a learned potential, quasi-harmonic to first order, on a structure that the potential relaxed and DFT didn't run on CoNi3O4 in I4/mmm finished: thermal expansion along c at 300 K by a learned potential = 9.5 10⁻⁶/K